First-principles data

Within PBEsol, Sr2Ca2As2O [Cmm2] (+1% biaxial strain in the (100) plane) is found to have a m<sub>e</sub>* of 0.27 m0. Within r2SCAN, rhombohedral Li<sub>2</sub>NbVF<sub>6</sub> [No. 146] (+2.25% shear, axes [0001] and [11-20]) (remark: doubtful) is found to have a m<sub>e</sub>* of 2.99 m0. SnSi7C8 [P3m1] was studied in PBE, where its m<sub>e</sub>* equals 0.39 m0. tetragonal Ca<sub>2</sub>TiSnO<sub>6</sub> [No. 99] (in the Pb<sub>2</sub>TiSnO<sub>6</sub> lattice) was studied in PBEsol (remark: doubtful), where its m<sub>e</sub>* equals 0.71 m0. Within PBEsol, monoclinic Li<sub>2</sub>CO<sub>3</sub> [No. 12] is found to have a m<sub>e</sub>* of 1.66 m0. HfSn3S2Se6 [P3m1] was studied in PBE+D3(BJ), where its m<sub>e</sub>* equals 0.49 m0. Within GFN1-xTB (tight binding), a sheet of Mo2S3Se (+2% biaxial strain in its plane) is found to have a m<sub>e</sub>* of 0.53 m0. Within LAK, monoclinic AlIn<sub>3</sub>PAs<sub>3</sub> [No. 6] (pressure: 6 GPa) is found to have a m<sub>e</sub>* of 0.13 m0. Within PBEsol, In4YSc3N8 [P3m1] (-2% biaxial strain in the (11-20) plane) is found to have a m<sub>e</sub>* of 0.20 m0. orthorhombic MgSnF<sub>4</sub> [No. 31] was studied in LDA, where its m<sub>e</sub>* equals 1.22 m0. orthorhombic PbSrHf<sub>2</sub>O<sub>6</sub> [No. 25] was studied in PBEsol (remark: doubtful), where its m<sub>e</sub>* equals 1.09 m0. monoclinic NbVMoO<sub>8</sub> [No. 8] (+2% [001] uniaxial strain, lateral dimensions fixed) was studied in PBEsol, where its m<sub>e</sub>* equals 1.16 m0. cubic BaSrTi<sub>2</sub>O<sub>6</sub> [No. 225] (uniaxial [110] strain of +0.5%) was studied in PBE, where its m<sub>e</sub>* equals 0.60 m0. Within PBE, LaFeAl2O6 [R32] (remark: not the ground state) is found to have a m<sub>e</sub>* of 1.77 m0. Within GLLB-SC, GeSi2O6 [C222] is found to have a m<sub>e</sub>* of 0.60 m0. monoclinic BeZnSTe [No. 8] ((001) plane strained biaxially by +1.6%) was studied in PBEsol, where its m<sub>e</sub>* equals 0.45 m0. In experiments on unstrained SiC (6H, P63mc), the electron mass is 0.61 m_e. moissanite-6H (SiC) ((0001) plane strained biaxially by +1.5%) was studied in PBE, where its m<sub>e</sub>* equals 0.44 m0. tetragonal TaNbO<sub>5</sub> [No. 107] (pressure: 8 GPa) was studied in WC, where its m<sub>e</sub>* equals 0.36 m0. Within r²SCAN+D3(BJ), monoclinic TaNb<sub>2</sub>VO<sub>10</sub> [No. 6] (uniaxial [100] strain of -0.75%) (remark: doubtful) is found to have a m<sub>e</sub>* of 1.51 m0. orthorhombic LaTaO<sub>4</sub> [No. 36] (+1.5% biaxial strain parallel to (001), zero out-of-plane strain) was studied in LDA, where its m<sub>e</sub>* equals 1.22 m0. Within PBE, tetragonal CsGaF<sub>4</sub> [No. 119] is found to have a m<sub>e</sub>* of 0.66 m0. Within PBEsol, rhombohedral MgZnSn<sub>2</sub>O<sub>6</sub> [No. 146] is found to have a m<sub>e</sub>* of 0.24 m0. Within SCAN, hexagonal In<sub>2</sub>GaAlO<sub>6</sub> [No. 187] (uniaxial [0001] strain of -1.6%) is found to have a m<sub>e</sub>* of 0.24 m0. rhombohedral BiIn<sub>2</sub>GaO<sub>6</sub> [No. 146] was studied in vdW-DF-cx, where its m<sub>e</sub>* equals 1.13 m0. Within PBEsol, rhombohedral NaBrF<sub>2</sub> [No. 166] is found to have a m<sub>e</sub>* of 0.90 m0. Within PBE, monoclinic Y<sub>2</sub>HfTiO<sub>7</sub> [No. 8] (pressure: 2.5 GPa) is found to have a m<sub>e</sub>* of 2.48 m0. Within GFN1-xTB (tight binding), monoclinic GeSi<sub>2</sub>N<sub>4</sub> [No. 6] ((100) plane strained biaxially by -1.5%) is found to have a m<sub>e</sub>* of 1.21 m0. Within PBE, trigonal HfSn<sub>2</sub>S<sub>5</sub>Se [No. 156] is found to have a m<sub>e</sub>* of 0.49 m0. Within PBE, hexagonal LuAlO<sub>3</sub> [No. 194] is found to have a m<sub>e</sub>* of 0.37 m0. Within PBE, trigonal Mg<sub>4</sub>GeSiO<sub>8</sub> [No. 156] is found to have a m<sub>e</sub>* of 0.42 m0. Within PBEsol, In2Al3As4Sb [R3m] is found to have a m<sub>e</sub>* of 0.05 m0. Within r2SCAN, Sr3HfTi2O9 [P4/mmm] (+2.4% uniaxial strain along [001]) is found to have a m<sub>e</sub>* of 0.67 m0.